First-principles data

| formula | symmetry | theory | effective mass of electrons [m₀] |
|---|---|---|---|
| chalcopyrite GaAlAs2 | - | DFT-r2SCAN | 0.34 |
| TlLuS2 | R-3m | DFT-r2SCAN | 0.80 |
| Rb6H4Se | Cmcm | r2SCAN+rVV10 | 1.30 |
| EuO(NO3) | Aem2 | r2SCAN+rVV10 | 17.00 |